V₂NiO₆ in C2/c, start: r²SCAN | G0W0@r²SCAN | G₀W₀(r²SCAN) bandgap: 3.64 eV | minimum spin-conserving direct band gap (r2SCAN+G0W0): 3.68 eV | CBM spin splitting (G0W0, r²SCAN starting point): 0.00 eV | VBM spin splitting from G0W0 with an r2SCAN starting point: 0.00 eV
MnSe₂O₇ in P-3, start: r²SCAN | G0W0@r²SCAN | G₀W₀(r²SCAN) bandgap: 3.10 eV | minimum spin-conserving direct band gap (r2SCAN+G0W0): 3.23 eV | CBM spin splitting (G0W0, r²SCAN starting point): 0.00 eV | VBM spin splitting from G0W0 with an r2SCAN starting point: 0.00 eV
NiMgO₂ in P4/mmm, start: r²SCAN | G0W0@r²SCAN | G₀W₀(r²SCAN) bandgap: 4.10 eV | minimum spin-conserving direct band gap (r2SCAN+G0W0): 4.14 eV | CBM spin splitting (G0W0, r²SCAN starting point): 0.00 eV | VBM spin splitting from G0W0 with an r2SCAN starting point: 0.00 eV
TiCuO₃ in P-1, start: r²SCAN | G0W0@r²SCAN | G₀W₀(r²SCAN) bandgap: 2.51 eV | minimum spin-conserving direct band gap (r2SCAN+G0W0): 2.65 eV | CBM spin splitting (G0W0, r²SCAN starting point): 0.00 eV | VBM spin splitting from G0W0 with an r2SCAN starting point: 0.00 eV